Computed values

Crystal & System & Functional & Ir-C separation at the saddle point for the dissociating bond [Å] & ν‡ (magnitude of the imaginary frequency, fixed slab) [cm-1] & Transition-state net Bader charge of the adsorbate [e] & Zero-point vibrational energy correction to the forward reaction barrier [eV] \\
\hline
dissociation step Ir(CH$_2$CHCH$_2$)$_3$(ad) → Ir(CH$_2$CHCH$_2$)$_2$(ad) + CH$_2$CHCH$_2$(ad) on Ir(211) precovered with 2.2 × 10¹⁴ CH$_2$CHCH$_2$/cm² & 1.82 nm² cell & rev-vdW-DF2 & 2.33 & 145 & -0.38 & 0.00 \\